Simulation summary

As₂S₃, sheet
functional: DFT (PBEsol)
ionization potential (IP): 5.75 eV